compound & space group & system & method & remark & result \\
\hline
AlF3 & - & struck F lattice atom, α-AlF3, 2-fold coordinated by Al, 176-atom supercell at 0 K, recoil along [-0.58 -0.37 0.94 1], 82° from the nearest bond direction, impact parameter 0.9 Å to the F atom 2.8 Å ahead & r2SCAN molecular dynamics & not checked against measurements; from the kinematics of one head-on collision with a free atom & minimum xenon ion kinetic energy to reach the recoil threshold for any stable defect 40.7 eV; minimum electron kinetic energy to reach the recoil threshold for any residual lattice damage 137 keV \\
GaAs & - & beryllium substituting for gallium next to an arsenic vacancy (BeGa–VAs), spin state with total moment 0 μB for defect charge 0 and 1 μB for defect charge -1, metastable form of the defect at charge 0 & HSE06 & one charge is never the lowest (negative U) & configuration coordinate displacement ΔQ for the 0/-1 transition 5.48 amu^½ Å; max. atomic displacement, 0/-1 0.60 Å \\
the reaction Zr(CH3O)(MeCp)2(CH3)* + H* → Zr(CH3O)(MeCp)(CH3)* + MeCpH* on Al-terminated D023-ZrAl3(110) & - & MeCpH: 1-methylcyclopentadiene & RPBE//rev-vdW-DF2 & this method puts whole depositions too far uphill & energy of reaction with all species adsorbed separately -0.22 eV \\
amorphous mixed oxide of indium, gallium and zinc in the atomic proportions 1:3:2 & - & O atom (bonded to 2 Ga and 1 Zn; 3.49 Å from the defect) at an O vacancy holding two H (charge +2; as one H on metal and a hydroxyl; the missing O was bonded to 2 Ga and 2 Zn; nearest metals Zn at 1.5 Å, Ga at 1.9 Å, Zn at 2.2 Å, Ga at 2.3 Å and Ga at 3.3 Å) & HSE06 on r2SCAN geometries & such values missed their lab check; a learned potential made the glass & electric quadrupole coupling constant C_Q of the O-17 nucleus 5.82 MHz \\
quartz (SiO2) & P3221 & aluminum substituting for silicon next to sulfur substituting for oxygen (AlSi–SO), charge-state-specific ground-state geometry & HSE06 & not checked against measurements & variation in defect formation energy with Fermi level at the top of the valence band, charge state -1, isotropic volume change of -1.5% 94 meV; variation in defect formation energy with Fermi level at the top of the valence band, charge state -1, isotropic volume change of +1.5% -92 meV; formation enthalpy change of the defect in charge state -1 with -2% equibiaxial strain in the (001) plane, Fermi energy at the valence-band edge 254 meV; formation enthalpy change of the defect in charge state -1 with +2% equibiaxial strain in the (001) plane, Fermi energy at the valence-band edge -252 meV; ΔE_form (-1% strain, uniaxial stress ∥ [100], q = -1, EF at VBM, most stable orientation) 34 meV; ΔE_form (+1% strain, uniaxial stress ∥ [100], q = -1, EF at VBM, most stable orientation) -98 meV \\
solid Mn(C5H5)(C3F4)(CO)2 (C3F4 has SMILES FC(F)=C=C(F)F) & - & molecular solid crystallizing in P-1, primitive cell containing 2 formula units & r2SCAN+rVV10//rev-vdW-DF2 & the same calculation in rev-vdW-DF2 missed its lab check on differences between like compounds & static-lattice sublimation energy 107.3 kJ mol⁻¹; latent heat of sublimation at 298 K 101.9 kJ mol⁻¹ \\
an O vacancy with added S near the interface of amorphous ZrO2 on amorphous Al2O3 & - & 0.1 Å into the amorphous Al2O3 from interface 1 & HSE06 & one site in one model; the defect moves or rebonds away from this site & net spin magnetic moment in charge state +5 1 μB; nearest-neighbour distance of the S atom (S–O), q = +5 1.497 Å; partial charge of the sulfur atom from intrinsic atomic orbitals, charge state +5 1.30 e; Hirshfeld spin population of the most spin-polarized atom, S, charge state +5 0.50 μB \\
wurtzite AlN & P63mc & Sb on N's site, charge +2, spin 1, about Cs symmetry, nucleus: Al with 4 N at 1.87 to 2.04 Å, 1 Sb at 2.56 Å and 3 Al at 2.57 to 2.58 Å, 2.56 Å from the atom with the most spin & DD-PBE0 on HSE06 geometries & - & e²qQ/h of ²⁷Al 11.1 MHz; N↑ − N↓ in the atom's Voronoi cell 0.062 electrons \\